DFT-PBEsol gives Y2CdP2Br2 (R3m) an arithmetic mean of the Voigt and Reuss shear moduli of 9.35 GPa, a VRH Young's modulus of 25.98 GPa, an elastic tensor component C11 of 66.10 GPa and an elastic tensor component C12 of 43.79 GPa.
PET-MAD-S 1.6 (machine-learned potential) gives Cd₃HgZn₂Te₆ (P1) an arithmetic mean of the Voigt and Reuss shear moduli of 16.40 GPa, a VRH Young's modulus of 43.42 GPa, an ω_max(Γ) of the simulation cell of 173.7 cm-1, an energy of mixing ΔE_mix (reference states: Cd₂ZnTe₃ and Hg₂ZnTe₃, both in space group Cc) of 0.626 meV atom⁻¹, a Poisson's ratio (Voigt–Reuss–Hill average) of 0.324 and a longitudinal wave velocity of the polycrystalline aggregate of 3.227 km s⁻¹.
DFT-PBEsol gives Li₂TaNbO₆ (R3) an arithmetic mean of the Voigt and Reuss shear moduli of 76.82 GPa, a VRH Young's modulus of 190.2 GPa, an energy of mixing ΔE_mix (reference states: LiTaO₃ and LiNbO₃, both in space group R3c) of 1.646 meV atom⁻¹, a Poisson's ratio (Voigt–Reuss–Hill average) of 0.238, a longitudinal wave velocity of the polycrystalline aggregate of 6.069 km s⁻¹ and a vt (polycrystal) of 3.559 km s⁻¹.
PET-MAD-S 1.6+D3(BJ) (machine-learned potential) gives MgZn₄S₄Se (R3m) an arithmetic mean of the Voigt and Reuss shear moduli of 28.10 GPa, a VRH Young's modulus of 74.39 GPa, an elastic tensor component C11 of 111.4 GPa, an elastic tensor component C12 of 52.91 GPa, an elastic tensor component C13 of 43.60 GPa and an elastic tensor component C33 of 130.7 GPa.